1. HfZr2TiO8 [Pm]: PBEsol smallest first-neighbour distance of titanium 1.935 angstrom, longest Ti bond length in the first coordination shell 2.302 angstrom
2. ZrTi3Si4 [Pm]: PBEsol smallest first-neighbour distance of titanium 2.548 angstrom, longest Ti bond length in the first coordination shell 2.832 angstrom